1. nitrogen substituting for oxygen in amorphous InGaZnO4 with a low density of 5.24 g/cm³, charge +1, as N bonded to an O, with O bonded to Ga at 1.99 Å, Ga at 2.02 Å, and N bonded to Ga at 1.86 Å, Ga at 1.88 Å, Zn at 1.98 Å: DFT (r2SCAN) (remark: a learned potential made the glass) O-N bond length 1.588 Å, highest harmonic wavenumber of the defect's atoms, with the host held 775 cm-1, Bader charge of that O -0.88 e, Bader charge of that N -0.94 e